At the r2SCAN level, LiCaRu2P2 (P4mm) shows a heat of formation of -0.89 eV/atom. According to r²SCAN+U, orthorhombic LiMnFeO<sub>4</sub> (lithium manganese iron oxide) (Imma) has a heat of formation of -1.94 eV/atom. According to HSEsol, tetragonal K<sub>4</sub>InBr<sub>5</sub> (potassium indium bromide) (I4/m) has a heat of formation of -1.64 eV/atom. According to r2SCAN, tetragonal CaAgSnF (calcium silver tin fluoride) (P4/nmm) (no spin) has a heat of formation of -1.69 eV/atom. At the r2SCAN level, ZrRhSn (P-62m) shows a heat of formation of -0.82 eV/atom. According to r²SCAN+rVV10, CsLuMgO3 (Cmcm) has a heat of formation of -2.89 eV/atom. According to PBE, Ta2FeB2 (P4/mbm) has a heat of formation of -0.69 eV/atom. According to r²SCAN+rVV10, tetragonal BaAl<sub>2</sub>Te<sub>4</sub> (barium aluminum telluride) (P4/nbm) has a heat of formation of -1.06 eV/atom. According to optB86b-vdW, tetragonal ZrGeTe (P4/nmm) has a heat of formation of -0.84 eV/atom. According to r2SCAN, Ni2PtZnAl2 (P-3m1) has a heat of formation of -0.65 eV/atom. At the r²SCAN+rVV10 level, rhombohedral Rb<sub>2</sub>SmTiSe<sub>4</sub> (rubidium samarium titanium selenide) (R-3m) shows a heat of formation of -1.68 eV/atom. According to r²SCAN+U, Hg3FeF6 (R32) has a heat of formation of -1.72 eV/atom. According to r2SCAN, rhombohedral LiCrTi<sub>2</sub>O<sub>6</sub> (lithium chromium titanium oxide) (R3) has a heat of formation of -2.96 eV/atom. At the r2SCAN level, tetragonal TiMoAl<sub>6</sub> intermetallic (P4/mmm) shows a heat of formation of -0.40 eV/atom. At the r²SCAN+rVV10 level, triclinic InTlP<sub>2</sub>Se<sub>6</sub> (P-1) shows a heat of formation of -0.37 eV/atom. At the r2SCAN level, orthorhombic LuHfF<sub>7</sub> (lutetium hafnium fluoride) (Imm2) shows a heat of formation of -4.16 eV/atom.